DFT results

crystal  case  theory  remark  ¹⁷O quadrupolar coupling constant C_Q [MHz]  asymmetry ηQ of the quadrupole coupling tensor
low-density amorphous InGaZnO4 (4.75 g/cm³)  O atom (bonded to 3 In at 2.00 to 2.09 Å), defect-free quenched configuration #5  r²SCAN  such values missed their lab check; a learned potential made the glass  5.06  0.39